2H-tungsten(IV) selenide (P6$_{3}$/mmc), $\mathrm{O_{Se}}$–$\mathrm{O_{Se}}$ center, 2H polytype, at the measured lattice, charge 0, D3h symmetry, local vibrational mode: the 3rd highest of 4, shared by the defect's O and O, 2-fold degenerate by RPBE → harmonic wavenumber 465 cm⁻¹
bare (100) surface of MgO, gain peak (mostly the symmetric C-H stretch of CH3 bonded to Si) in the infrared difference spectrum (after less before, reacting groups only, field normal to the surface, 20 cm-1 line width) of the step SiMe3(NMe2) → SiMe3* + NMe2*, A$_{cell}$ = 1.4 nm² by r2SCAN+rVV10 (remark: such values missed their lab check in r2SCAN+rVV10; the product may have lower forms) → harmonic wavenumber 3001 cm⁻¹
(101)-oriented alpha-cristobalite SiO$_{2}$ with 4.9 Q3 Si-OH surface sites per nm², band of the Si-O stretch of OH bonded to Si (mixed with the motion of the slab's own bonds; bend of OH bonded to Si; the higher in wavenumber of 2 such; 5 modes per cell) at the reacting site before the step Sn-O-H* + HfCl4 → Sn-O-HfCl3* + HCl (earlier: SnCl4 binds at O-H and loses Cl as HCl, then H2O replaces the grafted group's Cl with OH, releasing HCl (three times)), A$_{cell}$ = 1.6 nm² by r2SCAN+rVV10 (remark: such values missed their lab check in r2SCAN+rVV10) → intensity-weighted band center in the harmonic approximation 977 cm⁻¹, harmonic wavenumber ν̃ of the deuterated analogue (D instead of H) 904 cm⁻¹
a-InGaZnO$_{4}$ terminated by OH at an areal density of 6.9 nm⁻², band of the antisymmetric C-H stretch of CH2 bonded to C and O (3 modes per cell) at the reacting site after the step O-H* + Si(OEt)4 → O-Si(OEt)3* + EtOH, A$_{cell}$ = 1.2 nm² by rev-vdW-DF2 (remark: such values missed their lab check in r2SCAN+rVV10; one small patch, and a learned potential made the glass; the product may have lower forms) → intensity-weighted band center in the harmonic approximation 2961 cm⁻¹
clean Al(111), band of the Mo-F stretch of F bonded to Mo (mixed with the Al-F stretch of F bonded to Al and Mo; one mode per cell) at the reacting site after the step MoF6 → MoF5* + F*, A$_{cell}$ = 1.1 nm² by r2SCAN+rVV10 (remark: such values missed their lab check in r2SCAN+rVV10; the product may have lower forms) → harmonic wavenumber 631 cm⁻¹
clean (2 × 1) Ge(001) surface, gain peak (mostly the Ge-H stretch of GeH bonded to three Ge) in the infrared difference spectrum (after less before, reacting groups only, field normal to the surface, 20 cm-1 line width) of the step SiH3CH3(g) → SiH2CH3* + H* (at the two atoms of one dimer (bare Ge and bare Ge)), A$_{cell}$ = 2.6 nm² by r2SCAN+rVV10 (remark: the product may have lower forms) → harmonic wavenumber 2040 cm⁻¹
Si(001)-(2×1):H surface, band of the bend of SiH bonded to two Si and Sn (the higher in wavenumber of 2 such; one mode per cell) at the reacting site after the step H* + H* → H2(g) (at neighbouring atoms of two dimers in one row (Si-H and Sn-H)), A$_{cell}$ = 2.4 nm² by r2SCAN+rVV10 (remark: the product may have lower forms) → harmonic wavenumber 627 cm⁻¹, harmonic wavenumber ν̃ of the deuterated analogue (D instead of H) 463 cm⁻¹
cubic cadmium(II) telluride, $\mathrm{P_{Te}}$–$\mathrm{As_{Te}}$ center, charge +2, C1 symmetry, local vibrational mode: the 2nd highest of 5 found about its light atoms, mainly a stretch of Cd-P by HSE06 at r2SCAN's lattice (remark: the defect has a further local mode, which wasn't calculated) → harmonic frequency calculated in the 64-atom host supercell with one k-point 325 cm⁻¹
wurtzite GaN (P63mc), B on Ga's site next to Mn on Ga's site, charge 0, C1 symmetry, local vibrational mode: the 5th highest of 9, mostly of atoms other than the defect's B, in a phonon gap by r2SCAN (remark: its lab check passed, but had no case like this) → harmonic wavenumber 502 cm⁻¹, ω$_{harm}$ (¹⁴N → ¹⁵N at a nearby N site) 495 cm⁻¹
o-hafnium(IV) oxide (Pca2$_{1}$), $\mathrm{H_{i}}$–$\mathrm{Ti_{Hf}}$ center, charge +1, C1 symmetry, local vibrational mode: the highest of 3, mainly a stretch of O-H by r2SCAN (remark: rough, as the stretch pulls hard on its neighbours) → harmonic wavenumber 3475 cm⁻¹, harmonic frequency with the defect's H replaced by D 2528 cm⁻¹, harmonic vibrational frequency with ¹⁸O substituted for ¹⁶O at an O site 0.98 Å from the defect H atom 3464 cm⁻¹
zinc-blende InP (F-43m), N on P's site next to a vacancy of P, charge -1, C1 symmetry, local vibrational mode: the highest of 3 by HSE06 at r2SCAN's lattice → harmonic frequency calculated in the 64-atom host supercell with one k-point 471 cm⁻¹
clean Cu(111), band of the C-H stretch of CH3 bonded to N (mixed with the symmetric C-H stretch of CH3 bonded to Si; 2 modes per cell) at the reacting site after the step SiMe3(NMe2) → SiMe3* + NMe2*, A$_{cell}$ = 0.9 nm² by r2SCAN+rVV10 (remark: such values missed their lab check in r2SCAN+rVV10; the product may have lower forms) → intensity-weighted band center in the harmonic approximation 2973 cm⁻¹, anharmonic frequency (Morse estimate) 2827 cm⁻¹, harmonic wavenumber ν̃ of the deuterated analogue (D instead of H) 2194 cm⁻¹
hydroxyl-covered (0001) face of alpha-Al$_{2}$O$_{3}$ with 15.3 bridged OH groups/nm², gain peak (mostly the O-H stretch of hydrogen-bonded OH bonded to two Al and Hf; the higher in wavenumber of 2 such) in the infrared difference spectrum (after less before, reacting groups only, field normal to the surface, 20 cm-1 line width) of the step O-H* + Hf(OMe)4 → O-Hf(OMe)3* + MeOH, A$_{cell}$ = 1.4 nm² by r2SCAN+rVV10 (remark: such values missed their lab check in r2SCAN+rVV10; the product may have lower forms) → harmonic wavenumber 3710 cm⁻¹
3C-carborundum, $\mathrm{C_{Si}}$–$\mathrm{C_{Si}}$ center, 3C polytype, charge +2, Cs symmetry, local vibrational mode: the 3rd highest of 6 by r2SCAN (remark: the structure may be metastable in r2SCAN; may lie within the host's longitudinal optical band) → harmonic wavenumber 1000 cm⁻¹, harmonic vibrational frequency with carbon-13 substituted for both of the defect's carbon-12 atoms 980 cm⁻¹
Ir(111) with fcc-site O at one-quarter-monolayer coverage in a (2×2) arrangement, band of the bend of CH bonded to two C and Ru (mixed with the C-C stretch of CH bonded to two C and Ru; the 2nd highest in wavenumber of 6 such; one mode per cell) at the reacting site after the step Ru(EtCp)2 → C14H17Ru* + H* (Ru(EtCp)2 dissociates at a C-H bond of an ethyl's CH3), A$_{cell}$ = 1.0 nm² by rev-vdW-DF2 (remark: such values missed their lab check in r2SCAN+rVV10; the product may have lower forms) → harmonic wavenumber 1377 cm⁻¹
cubic BAs (F-43m), C on As's site next to interstitial H, charge 0, C3v symmetry, local vibrational mode: the 6th highest of 9, mostly of atoms other than the defect's H and C, in a phonon gap by r2SCAN (remark: its lab check passed, but had no case like this) → harmonic wavenumber 555 cm⁻¹
bare Mo(110), band of the bend of CH bonded to two C and two Mo (the 3rd highest in wavenumber of 3 such; one mode per cell) at the reacting site after the step aniline → NHPh* + H* (aniline dissociates at a bond to H), 1.1 nm² cell by PBEsol (remark: such values missed their lab check in r2SCAN+rVV10; the product may have lower forms) → harmonic wavenumber 799 cm⁻¹
zinc-blende GeSi, $\mathrm{O_{i}}$–$\mathrm{F_{i}}$ center, an ordered alloy, charge +1, Cs symmetry, local vibrational mode: the 2nd highest of 5, mainly a stretch of Si-F by HSE06 at r2SCAN's lattice → harmonic frequency calculated in the 64-atom host supercell with one k-point 694 cm⁻¹
cubic yttrium sesquioxide (Ia$\bar{3}$), $\mathrm{N_{O}}$–$\mathrm{N_{O}}$ center, charge +3, C1 symmetry, local vibrational mode: the only one, mainly a stretch of N-N by HSE06 at r2SCAN's lattice (remark: its lab check passed, but had no case like this) → harmonic wavenumber 1992 cm⁻¹
β-Si$_{3}$N$_{4}$(0001) (NH$_{2}$: 6.0 nm⁻², NH: 6.0 nm⁻²), band of the N-H stretch of NH bonded to two Si (one mode per cell) at the reacting site after the step N-H* + HfBr4 → N-HfBr3* + HBr, A$_{cell}$ = 1.5 nm² by PBEsol (remark: such values missed their lab check in r2SCAN+rVV10; the product may have lower forms) → harmonic wavenumber 3416 cm⁻¹
zinc-blende gallium monoarsenide, $\mathrm{Sn_{Ga}}$–$\mathrm{C_{As}}$ center, charge 0, C3v symmetry, local vibrational mode: the 2nd highest of 2, mainly a stretch of Sn-C by HSE06 at r2SCAN's lattice → harmonic frequency calculated in the 64-atom host supercell with one k-point 537 cm⁻¹
CuAu-type As$_{2}$GaIn, $\mathrm{H_{i}}$–$\mathrm{Sn_{In}}$ center, In and Ga in alternate (001) planes (the real alloy is mostly random), charge 0, Cs symmetry, local vibrational mode: the highest of 3, mainly a stretch of Sn-H by HSE06 at r2SCAN's lattice → harmonic frequency calculated in the 64-atom host supercell with one k-point 1447 cm⁻¹
BN (F-43m), C on B's site next to Mg on B's site, charge -2, C1 symmetry, local vibrational mode: the only one by r2SCAN (remark: may lie within the host's longitudinal optical band) → harmonic wavenumber 1349 cm⁻¹
clean Ru(0001), band of the Si-C stretch of CH3 bonded to Si (the lower in wavenumber of 2 such; one mode per cell) at the reacting site after the step SiMe3* → SiMe2* + Me* (earlier: SiMe3(NMe2) dissociates at its bond to NMe2), A$_{cell}$ = 1.0 nm² by rev-vdW-DF2 (remark: such values missed their lab check in r2SCAN+rVV10; the product may have lower forms) → harmonic wavenumber 581 cm⁻¹